First-principles data

compound	case	functional	remark	result
a free-standing (011) film of 8 cation layers cut from polar orthorhombic (Pca21) HfO2	polar axis c, at -3% biaxial strain, with 1 × (OH⁻ added on the positive face and H⁺ added on the negative face) per 35 Å² cell	r²SCAN+rVV10	not checked against measurements; the bare film is only metastable; it may have no barrier to the lower form; only metastable	E(products) − E(reactants) per pair of charges put on the faces when the bare slab takes up H2O -4.661 eV
freestanding (101)-oriented ZrO2 thin film 8 cation layers thick, cut from the ferroelectric orthorhombic Pca2_1 phase	polar along c, each face carrying 1 H2O per 37 Å² cell, with 1 H⁺ fewer on the positive face and 1 more on the negative face	one-shot HSE06 on r²SCAN+rVV10 orbitals and geometries	not checked against measurements; the bare film is only metastable	H2O adsorption energy per cell relative to the bare film (negative = favorable) -4.396 eV